Calculated properties

[PBEsol on r2SCAN+rVV10 geometries] (001) MgO/BeO superlattice in the rock-salt structure, 5/1 periodicity in cation planes, mechanically free, P21 space group, pseudocubic axes chosen so that a ≤ b (remark: not checked against measurements; functionals give different space groups): average a-axis dynamical effective charge of oxygen = -1.92 e, average Born effective charge of O along the b axis = -1.96 e, mean Z*cc(O) = -1.98 e
[r2SCAN+rVV10] ZrCl4 adsorbed on the clean Ru(0001) surface, intact molecule, surface coverage 0.99 nm^-2: net Bader charge of the adsorbate = -0.58 e, work function change upon adsorption = -0.48 eV
[B2GP-PLYP-D3(BJ)//ωB97X-D3(BJ)] gaseous NiS, name: nickel monosulfide (remark: not checked against measurements; a ground state's spin is unsure; spin-contaminated; an electronic state is unsure): adiabatic electron affinity Eea = 1.00 eV
[RPBE + transition-state theory with r2SCAN vibrations] Al3Li in Pm-3m, stoichiometric composition (remark: the same calculation in r2SCAN missed its lab check on diffusion in compounds; a lower path may exist): local Arrhenius slope −kB ∂ln D/∂(1/T) at 300 °C for net-transport, non-tracer D of whole formula units = 1.62 eV, log10[Df.u. (cm² s⁻¹)] for net mass transport of complete formula units, not tracer diffusion, at 100 °C = -22.7, log10[Df.u. (cm² s⁻¹)] for net mass transport of complete formula units, not tracer diffusion, at 300 °C = -14.8, log10[Df.u. (cm² s⁻¹)] for net mass transport of complete formula units, not tracer diffusion, at 400 °C = -12.7
[r2SCAN-D4//ωB97X-D3(BJ)] polar dissociation of an isolated PHCl molecule to PH⁺ and Cl⁻ by electron impact (remark: not checked against measurements): 0 K thermochemical threshold energy = 10.20 eV
[r2SCAN + T-matrix and Boltzmann transport] diamond (C), Cu at an interstitial site (Cu_{i}), +1 charge state, excluding phonon scattering by free carriers (remark: this method missed its lab check on dopants that give free carriers; may not be converged in the phonon mesh; rough, as a distortion around the defect is nearly unstable): κL at 300 K with 1 × 10¹⁷ defects/cm³ = 2270 W/(m K), κph (T = 300 K, n_def = 1 × 10¹⁸ cm⁻³) = 2070 W/(m K), kL (300 K, defect conc. 1e19 cm⁻³) = 1200 W/(m K), 300 K lattice thermal conductivity at a defect density of 1E20 cm-3 = 282 W/(m K), lattice thermal conductivity κL (300 K, 1e21 defects/cm³) = 45.8 W/(m K)
[HSE06 + Boltzmann transport with a constant mean free path] ReGe2 in C2/m, r2SCAN-relaxed structure, b < c < a (remark: the same calculation in r2SCAN missed its lab check; so anisotropic that a polycrystal's value can lie far from the mean): 295 K Hall concentration (unsigned, from the mean Hall coefficient) = 0.947 ×10²² cm⁻³, Hall mobility at 295 K normalized to a 1 nm mean free path = 1.23 cm²/(V s)
[ωB97X-D3(BJ)] gaseous SnCl3(NiPr2)⁻, doublet, anion of: trichloro(diisopropylamido)tin: max. bond angle Cl-Sn-N = 102 degrees
[HSE06] an O vacancy with added H near the interface of amorphous Al2O3 on β-Ga2O3(-201), 1.1 Å into the β-Ga2O3 from interface 1 (remark: one site in one model; the passivant doesn't stay bonded at the defect; its depth differs with its charge): total spin moment in charge state +3 = 0.00 Bohr magnetons, d(H–O), shortest bond of the H atom, q = +3 = 1.068 angstrom, IAO partial charge on H (charge state +3) = 0.37 e
[r2SCAN+rVV10] CaHfO3 (ilmenite type), R-3, stress-free (remark: not checked against measurements; the ilmenite-type cell's phonons weren't tested): smallest of the lattice parameters a, b and c = 5.528 angstrom, intermediate lattice parameter = 5.528 angstrom, length of the longest unit-cell vector = 15.132 angstrom, formula-unit volume = 66.74 Å^3, max. displacement from ideal site = 0.06 angstrom
[PBEsol (partly with r2SCAN force constants) + T-matrix and Boltzmann transport] GaSb-I, B-for-Ga substitution (BGa), N_defect = 1E+20 cm-3, zero defect charge (remark: the same calculation in r2SCAN missed its lab check; the host's gap nearly or wholly closes in this functional): LTC at 300 K with the defect modelled solely by its mass difference ΔM = 25.9 W/(m K), κL (300 K, defect IFC perturbation only) = 22.4 W/(m K)
[ωB97X-D3(BJ)] gaseous AlMe(NEtMe)⁺, singlet, cation of: (ethylmethylamido)(methyl)aluminium: ZPE = 4.009 eV
[ωB97X-D3(BJ)] gaseous MnCl⁺, sextet, cation of: manganese monochloride: r(Mn-Cl) = 2.098 angstrom
[optB88-vdW//rev-vdW-DF2] Mo(PF3)4* → Mo(PF3)3* + PF3* on Si-terminated tetragonal MoSi2(112) (remark: this method puts whole depositions too far uphill; the surface itself rearranges): ΔE_rxn (species adsorbed separately) = -0.41 eV
[LC-ωPBE-D3(BJ)/SMD//B3LYP-D4] the aqueous cleavage of the Ge-H bond of GeF3-H by HF, 3 further explicit waters, etchant at 1 mol/L, associative path (remark: this method missed its lab check; no saddle was found, so a constrained structure stands in for it): relative Gibbs energy of TS1 (Ge-O formation, 25 °C, separated reactants taken as zero) = 35.4 kJ/mol
[LAK on r2SCAN geometries] a-In–Ga–Zn–O with cation ratio In:Ga:Zn = 5:1:3, Zn atom (neighbours O at 1.95, 1.98, 2.00 and 2.01 Å; H at 1.79 Å; nearest metal Ga at 2.84 Å; 1.79 Å from the defect) at interstitial H (charge 0; as H on metal; nearest metals Zn at 1.8 Å, In at 2.0 Å, In at 2.7 Å, Zn at 2.9 Å and Zn at 3.6 Å) (remark: a learned potential made the glass; the structure isn't a minimum in HSE06; the isotropic part lacks core polarization; this form is never the stable one in HSE06): isotropic part of the ⁶⁷Zn hyperfine interaction = -53.3 MHz, smallest-magnitude ⁶⁷Zn A-tensor principal component = -39.4 MHz, intermediate-magnitude principal component of the zinc-67 hyperfine interaction = -48.5 MHz, largest-magnitude principal component of the zinc-67 hyperfine interaction = -72.0 MHz
[r²SCAN] Ca3Ni4Ga4 in I-43m: unit cell dimension a = 7.327 angstrom
[HSE06] gallium-doped wurtzite ZnO (8.33% of the cation sites) with 4.17% compensating cation vacancies, zero pressure, one Zn42Ga4O48 SQS (remark: not checked against measurements): longitudinal wave velocity along the c axis at constant electric displacement = 6.20 km s⁻¹
[optB88-vdW//rev-vdW-DF2] Al(C2H5)Cp adsorbed on Al/Co-terminated CoAl(110) (remark: the same calculation in rev-vdW-DF2 missed its lab check): formation energy E_f with respect to solid aluminum and gaseous CH4 and H2 = 4.34 eV
[r2SCAN+rVV10] AlN(10-10), with one F on each top Al and one H on each top N, etch step *AlF + *NH + HCl(g) → *AlF-Cl + *NH-H (HCl splitting its H-Cl bond over AlF and NH), 0.93 nm² cell (remark: charges from the smooth valence density): combined Bader charge at the saddle point of the atoms originally in the gas phase = -0.22 e, overall Bader (AIM) charge on the atoms of gas-phase origin with the products adsorbed on the surface = -0.29 e
[r2SCAN+rVV10 on rev-vdW-DF2 geometries] one Ca atom on free-standing pristine monolayer 1H-NbS2 (remark: not checked against measurements; noisy, as this method makes the sheet falsely magnetic): trans-sheet penetration energy barrier measured from the as-landed position = 5.26 eV
[r2SCAN ΔSCF on r2SCAN+rVV10 geometries] a-SiO2 (4.1 OH/nm²), C atom (in a molecule with no bond to the surface; bonded to 2 H, C and I) of intact adsorbed EtI, areal coverage of 0.69 per square nanometer (remark: its lab check passed, but had no case like this; one small patch, and a learned potential made the glass; the surface is metastable, as it has a lower form): C 1s binding energy (referenced to the vacuum level of the adsorbate-free surface, calibrated to one measured line) = 291.03 eV
[a collision-limit estimate on PBE0-D3(BJ)] the gas-phase reaction In(dmap) → In + dmap, dmap: 1-dimethylamino-2-propoxo (remark: not checked against measurements; spin-orbit coupling is treated only roughly): upper-limit estimate of log10(k∞ / s⁻¹) at T = 200 °C = -21.5, upper-limit estimate of log10(k∞ / s⁻¹) at T = 300 °C = -14.8, upper-limit estimate of log10(k∞ / s⁻¹) at T = 400 °C = -10.1
[transition-state theory on r2SCAN+rVV10] hydroxylated monoclinic ZrO2(-111) with 4.5 bridging OH nm⁻², reaction O-H* + Ru(tmm)(CO)3 → O-Ru(CO)3(tmm·H)* (Ru(tmm)(CO)3 = tricarbonyl(trimethylenemethane)ruthenium) at a full inhibitor layer of butylphosphonic acid (bound by BuPO3H2 + OH* → PC4H10O3* + H2O; 4.5 per nm²), less one molecule per cell,, cell footprint 1.33 nm², gas pressure set to 10 Pa (remark: not checked against measurements; a higher saddle may lie on the way; from a constrained structure, not a true saddle; the reference layer relaxed to a lower form; the true top may be higher; with estimated vibrations): log10 of the prefactor of the reaction from the adsorbed state in s⁻¹ at 250 °C = 13.2, lg(k/s⁻¹) for the reaction starting from the adsorbed state, 250 °C = -16.6